{"compound": "O diffusion along the Σ5 (310)[001] symmetric tilt grain boundary in bcc Nb", "method": "r2SCAN", "remark": "this method missed its lab check", "segregation energy from its most stable site in bulk Nb (negative if bound) [eV]": -0.10}